{"formula": "Ge₂S₇SeSn₂", "case": "2D sheet", "xc": "PBE", "remark": "doubtful: it includes the strain energy of another functional's geometry", "mixing energy relative to isostructural SnGeSe₄ and SnGeS₄ sheets [meV per atom]": 0.753}